DFT results

*HCOOH → *HCOO + *H over Ru(10-15); harmonic transition-state theory on optB88-vdW//rev-vdW-DF2 (remark: the same calculation in rev-vdW-DF2 missed its lab check on barriers); lg(k_fwd/s⁻¹) at 200 °C 11.3; lg(k_fwd/s⁻¹) at 300 °C 11.8; lg(k_fwd/s⁻¹) at 400 °C 12.2; log₁₀(k_−1/s⁻¹), reverse step, per site with θ = 1 for each reacting adsorbate, T = 300 °C -0.8; log10 of the probability of reaction per surface impingement from the gas at 300 °C 0.0
*MoO(C₂H₅)Cl₃ → *MoO(C₂H₄)Cl₃ + *H over Mo(110); harmonic transition-state theory on optB88-vdW//rev-vdW-DF2 (remark: the same calculation in rev-vdW-DF2 missed its lab check on barriers; only an estimate, as no saddle converged); lg(k_fwd/s⁻¹) at 200 °C 12.6; lg(k_fwd/s⁻¹) at 300 °C 12.6; lg(k_fwd/s⁻¹) at 400 °C 12.6; log₁₀(k_−1/s⁻¹), reverse step, per site with θ = 1 for each reacting adsorbate, T = 300 °C 4.8